At the optB88-vdW level, hexagonal Nb1 S6 W2 in P-6m2, No. 187 (remark: doubtful: it includes the strain energy of another functional's geometry) shows a formation enthalpy of -1.09 eV per atom.
According to HSE06, monoclinic B6 Co2 Hf1 Zr1 in C2/m, No. 12 (remark: doubtful: it includes the strain energy of another functional's geometry) has a formation enthalpy of -0.59 eV per atom.
At the HSE06 level, rhombohedral O6 V3 Zr1 in R-3, No. 148 (remark: doubtful: the run may have ended in a false, metastable or unconverged electronic or spin state) shows a formation enthalpy of -2.75 eV per atom.
According to r²SCAN+rVV10, orthorhombic In1 Pd4 Sn1 in Cmmm, No. 65 has a formation enthalpy of -0.50 eV per atom.